r²SCAN+rVV10//rev-vdW-DF2 run on Si-terminated TiSi(210) slab with TiBr2 adsorbed (bulk axes b < c < a) (remark: the same calculation in rev-vdW-DF2 missed its lab check) finished: E_form (ref. Ti(s), HBr(g), H2(g)) = -4.30 eV